First-principles data

* hydroxylated α-cristobalite SiO$_{2}$(101) (single silanols, 4.9 OH/nm²), band of the Si-O stretch of OH bonded to Si (mixed with the motion of the slab's own bonds; 3 modes per cell) at the reacting site after the step O-HfCl3* + HCOOH → O-HfCl2(O2CH)* + HCl (earlier: HfCl4 binds at O-H and loses Cl as HCl), 1.6 nm² surface cell: r²SCAN+rVV10 (remark: such values missed their lab check in r2SCAN+rVV10; the product may have lower forms) harmonic wavenumber of the band's lowest mode 947 cm-1, harmonic wavenumber of the band's highest mode 983 cm-1, harmonic wavenumber (as seen by a field normal to the surface) 954 cm-1, harmonic wavenumber (as seen by a field parallel to the surface) 962 cm-1
* AlMo$_{3}$ (Pm$\bar{3}$n, cubic), Cr$_{3}$Si-type, (011)[100] shear, other stress components relaxed: DFT (PBEsol) (remark: not checked against measurements) engineering shear strain at the peak stress 31.5 %
* beta-Si$_{3}$N$_{4}$, K at the Si position, charge state -3, off-site K (interstitial–vacancy-like), free-carrier scattering neglected, directionally averaged: r²SCAN + T-matrix and Boltzmann transport (remark: this method missed its lab check on dopants that give free carriers; the defect's scattering is probably a little low; this method makes the pure crystal's conductivity far too high; a defect's relative effect may be much too large; rough, as a distortion around the defect is nearly unstable) threshold defect concentration (lowering the lattice thermal conductivity at 300 K by 10%) 3.9e+18 cm⁻³, threshold defect concentration (lowering the lattice thermal conductivity at 300 K by 50%) 5e+19 cm⁻³
* amorphous InGaZnO4 with 6.9 OH per nm², N atom (in C8H19N2OW; bonded to C and W) of the adsorbed product of the step O-W(NtBu)2(NMe2)* + H2O → O-W(NtBu)2(OH)* + HNMe2 (earlier: W(NtBu)2(NMe2)2 binds at O-H and loses NMe2 as HNMe2), coverage 0.86 per nm²: PBEsol ΔSCF on r²SCAN+rVV10 geometries (remark: its lab check passed, but had no case like this; one small patch, and a learned potential made the glass; the surface is metastable, as it has a lower form; the product may have lower forms) core-level N 1s binding energy (from the vacuum level of the adsorbate-free surface, calibrated to one measured line) 402.48 eV
* magnesocene on pristine copper (100), undissociated, 0.99 molecules/nm²: r²SCAN+rVV10 (remark: at best metastable, as a reacted form is lower in r2SCAN+rVV10) deformation energy of the surface 0.03 eV, deformation energy of the adsorbate 0.04 eV, interaction energy of the deformed adsorbate and surface -1.14 eV, nonlocal dispersion term of the adsorption energy -0.54 eV
* Au (Fm$\bar{3}$m, cubic), Ar_Au at the 60° 1/2⟨110⟩ dislocation, b = 1/2⟨110⟩, line direction ⟨110⟩, slip plane (111), defect spacing of 8.7 Å along the line: RPBE on PBEsol geometries (remark: the same calculation in r2SCAN missed its lab check in other metals) binding energy to the dislocation (positive if they attract) 0.57 eV
* H in an interstitial position in amorphous In-Ga-Sn-Zn oxide (In:Ga:Sn:Zn = 2:1:1:2), mean over 5 sites with 1 In + 1 Sn + 1 Zn around the hydroxyl's O, Fermi level at the conduction band minimum, against ½H2: HSE06 hybrid DFT (remark: a learned potential made the glass; not checked against measurements) formation energy (charge +1) -0.86 eV
* clean Ir(111), Ta atom (in C8H24N4Ta; bonded to 4 N, and to 2 Ir of the surface) of the adsorbed product of the step Ta(NMe2)5 → Ta(NMe2)4* + NMe2*, at a coverage of 0.98/nm²: RPBE ΔSCF on r²SCAN+rVV10 geometries (remark: not checked against measurements; the product may have lower forms; less sure for a transition metal in a compound) core-level Ta 4f7/2 binding-energy shift (relative to Ta bonded to 5 N in gaseous Ta(NMe2)5, after adding the adsorbate-free surface's work function) 0.28 eV
* anatase TiO$_{2}$ with 1 Ti replaced by C in a supercell of 16 formula units, fully relaxed: HSE06 on r²SCAN+rVV10 geometries (remark: the same calculation in r2SCAN+rVV10 missed its lab check; these methods wrongly put other TiO2 phases below rutile) energy relative to the rutile phase -58.9 meV per formula unit
* O vacancy near the HfO$_{2}$/SiO$_{2}$/Si$_{0.5}$Ge$_{0.5}$(001) interface (Si$_{0.5}$Ge$_{0.5}$ strained to Si), 1.1 Å into the amorphous SiO2 from interface 1, the upper (001) face of Si0.5Ge0.5 against SiO2, total charge 0, reaction: Si-Si + H2O → Si-OH + H-Si: HISS (remark: one path at one site in one model; may include a change elsewhere in the stack; not checked against measurements) energy of the initial state relative to the neutral site alone and H2O in the gas -0.12 eV, energy of the transition state relative to the neutral site alone and H2O in the gas 0.24 eV, energy of the final state relative to the neutral site alone and H2O in the gas -2.88 eV
* additional yttrium atom in the amorphous Si$_{2}$N$_{2}$O matrix, +1 charge state, average over supercells: DD-PBE0 on r²SCAN geometries (remark: not checked against measurements; a learned potential made the glass; the guest binds to a flaw of the glass in some cells; a lower path may be missing; the glass settles at the lowest site, which raises the barrier) barrier to migrate 10 Å from its lowest site 4.84 eV
* aqueous cleavage of the Si-Si bond of SiH2(NH2)-SiH3 (a cluster model of silicon-rich nitride) by F⁻, 3 extra explicit H2O, [etchant] = 1 M, associative pathway: ωB97M-V/C-PCM//B3LYP-D4 (remark: this method missed its lab check) Gibbs energy barrier at 25 °C (largest rise from the reactants or any minimum reached first) 62.3 kJ/mol, log10 of the Eyring rate per bond in s⁻¹ (25 °C, 1 mol/L of etchant) 1.9
* As-vacancy defect near the interface of pseudomorphically strained In$_{0.5}$Al$_{0.5}$As on In$_{0.5}$Ga$_{0.5}$As(001), distance into In$_{0.5}$Al$_{0.5}$As from interface 2: 8.1 Å, first coordination shell of 2 Al and 2 In: HISS (remark: one site in one model; the defect moves or rebonds away from this site; includes a wider rearrangement of the stack; not converged with the cell's size; the same calculation in HSE06 missed its lab check) effective correlation energy U (charge -2) -0.19 eV
* gaseous SiCl3(OSiMe3), name: trichloro(trimethylsiloxy)silane: CCSD(T)//ωB97X-D3(BJ) (remark: not checked against measurements) vertical ionization energy 10.81 eV, adiabatic ionization energy 9.70 eV, adiabatic electron affinity 0.27 eV, anion vertical detachment energy 2.59 eV
* ferroelectric o-phase (Pca21) Hf$_{0.5}$Zr$_{0.5}$O$_{2}$ (001) layer between two grounded Ta-terminated TaN (111) contacts, 8 cation planes thick, ordered alloy, rock-salt TaN strained to fit the film, abrupt single-domain model, polarization counted from cubic fluorite, with 1/2 O removed and 1/2 F added for each outermost cation at its top interface: TASK on r²SCAN+rVV10 geometries (remark: not checked against measurements; an electrode reconstructed; such voltages were far off in lab checks, mostly with the wrong sign) built-in voltage (top electron barrier minus bottom, at zero displacement field) 0.08 V
* gas-phase oxidative addition of SiH$_{2}$Cl$_{2}$ to RuH$_{2}$(PF$_{3}$)$_{3}$ to form RuH$_{2}$(SiH$_{2}$Cl)Cl(PF$_{3}$)$_{3}$: ωB97X-D3(BJ) activation entropy at 298 K and 1 bar (from separated reactants, singlet path) -199.9 J/(mol K), zero-point contribution to the activation enthalpy (from separated reactants, singlet path) 6.2 kJ/mol
* molybdenum vacancy close to the a-HfO$_{2}$/ML-MoS$_{2}$ interface, depth 3.0 Å in the MoS$_{2}$ monolayer from interface 1, 6 S neighbours: TASK (remark: one site in one model; includes a wider rearrangement of the stack; the carrier is trapped on other atoms nearby; not converged with the cell's size; the same calculation in HSE06 missed its lab check) effective correlation energy U (charge +3) 0.53 eV, effective correlation energy U (charge +2) 0.21 eV, effective correlation energy U (charge +1) 0.42 eV, effective correlation energy U (charge 0) -0.06 eV, effective correlation energy U (charge -1) 0.18 eV
* gaseous SnC2H6S in the saturated vapor over solid Sn3(Me)6S3, 8 formula units per primitive cell of the P21/c molecular crystal: r²SCAN-D4//rev-vdW-DF2 (remark: the same calculation in rev-vdW-DF2 missed its lab check on differences between like compounds; melting and decomposition are ignored; this method overstates metal-organics' vapor pressures, on average over tenfold) mole fraction (at the temperature where the vapor pressure is 1 Torr) 3.4e-18
* CH$_{2}$CH$_{2}$OH adsorbed on the (0001) face of ruthenium already covered with 1.9 cyclopentadienyl ligands per square nanometer, supercell area of 1.59 nm²: RPBE//rev-vdW-DF2 (remark: the same calculation in rev-vdW-DF2 missed its lab check on clean surfaces; the clean surface's cell may differ in width) change in adsorption energy from the clean surface (positive if weaker) 0.33 eV
* rutile (TiO$_{2}$), Y at the Ti position, net magnetization 1 μB (q = 0), 0 μB (q = -1): HSE06 + one-dimensional multiphonon theory (remark: depends on the cell's size; the host also self-traps holes; from an extrapolated curve; other routes probably dominate; such values missed their lab check badly, and real capture can be far faster) direct multiphonon capture cross-section at 300 K (hole capture at charge -1) 2.6e-16 cm², direct multiphonon capture cross-section at 150 K (hole capture at charge -1) 1.1e-17 cm², direct multiphonon capture cross-section at 450 K (hole capture at charge -1) 1.1e-15 cm², direct multiphonon capture coefficient at 300 K (hole capture at charge -1) 1.8e-09 cm³/s, activation energy of the capture cross-section near 300 K (hole capture at charge -1) 0.11 eV
* RhCl(CO) adsorbed on Rh(211) precovered with 15.0 O per nm², 1.07 nm² cell: RPBE//rev-vdW-DF2 (remark: the same calculation in rev-vdW-DF2 missed its lab check on clean surfaces; the surface itself rearranges; the layer rearranges into a higher form than its reference, and a lower one may exist; the search may have missed a lower arrangement of the layer; it binds differently on the clean surface) change in adsorption energy from the clean surface (positive if weaker) 1.48 eV
* amorphous HfO2 with 6.7 OH per nm², F atom (bonded to C) of intact adsorbed CH2F2, coverage 0.84 per nm²: r²SCAN ΔSCF on r²SCAN+rVV10 geometries (remark: its lab check passed, but had no case like this; one small patch, and a learned potential made the glass) core-level F 1s binding energy (from the vacuum level of the adsorbate-free surface, calibrated to one measured line) 692.62 eV
* the reaction Cu(C2H5)* → Cu(C2H4)* + H* on Al/Cu-terminated η2-CuAl(001) (axes b < c < a): harmonic transition-state theory on optB88-vdW//rev-vdW-DF2 (remark: the same calculation in rev-vdW-DF2 missed its lab check on barriers; the barrier may be too low, as DFT didn't follow the whole path) log10 of the forward rate constant in s⁻¹ (200 °C) 3.1, log10 of the forward rate constant in s⁻¹ (300 °C) 4.8, log10 of the forward rate constant in s⁻¹ (400 °C) 6.1, log10 of the backward rate constant in s⁻¹ (300 °C, per site at unit coverages) 7.0
* AlN (P6$_{3}$mc, hexagonal), ordered alloy formed by replacing 1 out of every 4 Al atoms with B, wurtzite structure, neutral Al3BN4 cell of symmetry Cm, B fills whole (0001) planes, in tension along [0001], other stresses relaxed: r2SCAN meta-GGA (remark: the cell distorts with no load, and only one orientation of that was followed; B has broken a bond, so the cell is no longer wurtzite) strain energy (at 1% tensile strain) 1.3 meV/atom, strain energy (at 2.5% tensile strain) 8.1 meV/atom, strain energy (at 5% tensile strain) 32.6 meV/atom, strain energy (at 7.5% tensile strain) 72.7 meV/atom, strain energy (at 10% tensile strain) 126.7 meV/atom, strain energy (at 12.5% tensile strain) 192.1 meV/atom
* amorphous Ga-Zn oxide (Ga:Zn = 2:1), O atom (bonded to 2 Ga and 1 Zn; to 2 Ga and 2 Zn without the defect; 2.88 Å from the defect) at an O vacancy holding one H (charge -1; as H on metal; the missing O was bonded to 2 Ga and 1 Zn; nearest metals Ga at 1.4 Å, Zn at 1.8 Å, Ga at 2.2 Å, Ga at 3.1 Å and Ga at 3.2 Å): r2SCAN meta-GGA (remark: such values missed their lab check; a learned potential made the glass; metals trap two of the electrons) quadrupole coupling C_Q of ¹⁷O -5.09 MHz, field-gradient asymmetry η 0.67
* HfSiO$_{4}$ (I4$_{1}$/amd, tetragonal), Mn at the Hf position, charge -1, spin 2, about C2v symmetry, nucleus: O with 1 Si at 1.64 Å, 1 Mn at 1.97 Å and 1 Hf at 2.28 Å, 1.97 Å from the atom with the most spin, mean of 2 alike: DD-PBE0 on HSE06 geometries isotropic ¹⁷O hyperfine coupling a 4.34 MHz, axial ¹⁷O hyperfine coupling b (A∥ = a + 2b) 1.29 MHz, net spin on the atom (in its Voronoi cell) -0.009 electrons
* Ta$_{2}$C (P$\bar{3}$m1, trigonal), Mg interstitial migration: PBEsol on r²SCAN geometries (remark: not checked against measurements) migration barrier (within the (001) plane) 3.21 eV, upper bound on the migration barrier (in all three dimensions) 4.58 eV, solution energy at the highest saddle (against bulk Mg) 10.14 eV
* HfO$_{2}$ (polar orthorhombic, Pca2_1) co-doped with Y on 6.25% and Ce on 3.12% of cation sites, with charge-compensating vacancies on 1.56% of the O sublattice, fully relaxed, single Hf$_{29}$Y$_{2}$CeO$_{63}$ SQS: r²SCAN+rVV10 mean Born effective charge of Y 3.99 e, mean Born effective charge of Hf 5.19 e, mean Born effective charge of Ce 5.22 e, mean Born effective charge of O -2.60 e
* otherwise clean Si(111)-2x2 adatom structure, reaction F* + H* → HF(g) (recombinative desorption) at an adatom and the nearest rest atom (Si-F and Ge-H), 1.54 nm² supercell: transition-state theory on r²SCAN+rVV10 (remark: this method missed its lab check on barriers) log10 of the rate constant of crossing the barrier in s⁻¹ (400 °C) -5.0, log10 of the rate constant of crossing the barrier in s⁻¹ (600 °C) -0.8, log10 of the rate constant of crossing the barrier in s⁻¹ (800 °C) 1.9, log10 of the rate constant of crossing the barrier in s⁻¹ (1000 °C) 3.7
* SiH$_{3}$Cl* → SiH$_{3}$* + Cl* on Si-terminated C54-TiSi$_{2}$(111) with 5.9 I/nm² preadsorbed, supercell area of 1.36 nm²: harmonic transition-state theory on r²SCAN+rVV10//rev-vdW-DF2 (remark: the same calculation in rev-vdW-DF2 missed its lab check on clean surfaces' barriers; the layer has a lower arrangement that the search missed; the surface itself rearranges; the path may rise further; only an estimate, as no saddle converged) log10 of the forward rate constant in s⁻¹ (200 °C) 5.1, log10 of the forward rate constant in s⁻¹ (300 °C) 6.1, log10 of the forward rate constant in s⁻¹ (400 °C) 6.8, log10 of the reaction probability per collision from the gas (300 °C, if the layer doesn't block it) -6.8
* AlP (F$\bar{4}$3m, cubic), under uniaxial tension along [100], all other stress components relaxed: r2SCAN meta-GGA transverse strain (perpendicular to the load and to [010], at 30% tensile strain) -5.0 %
* ZnO (P63mc) with Mo on 6.25% of the Zn sites (2.6×10²¹ cm⁻³), periodic array of neutral dopants, at the undoped r2SCAN lattice, site symmetry m: r2SCAN meta-GGA (remark: not checked against measurements; another form is close in energy, and other methods may prefer it) mean nearest-neighbor distance of Mo 2.042 Å, shortest nearest-neighbor distance of Mo 1.974 Å, longest nearest-neighbor distance of Mo 2.095 Å, displacement of Mo from the lattice site 0.42 Å, magnetic moment per dopant 3.04 μB, mean nearest-neighbor distance of the replaced atom in the undoped host 1.973 Å